* Si(100)-(2×1), with one NH2 and one H on each dimer, and every NH2 on the same side of the row versus amorphous SiO2 with 4.1 OH per nm², initial uptake of Mo(CO)6 with no inhibitor, precursor at 10 Pa: transition-state theory on optB88-vdW//r2SCAN+rVV10 (no better than guessing on published processes) (remark: r2SCAN+rVV10 missed its lab check on sticking probabilities; first steps on ideal surfaces, not a film's selectivity; one patch of a glass that a learned potential made; the slab has a lower form; this approach missed its lab check on selectivity) common logarithm of the ratio of the uptake rate on nitrided Si to that on SiO$_{2}$ at 150 °C -6.4, common logarithm of the ratio of the uptake rate on nitrided Si to that on SiO$_{2}$ at 250 °C -5.1, common logarithm of the ratio of the uptake rate on nitrided Si to that on SiO$_{2}$ at 350 °C -4.2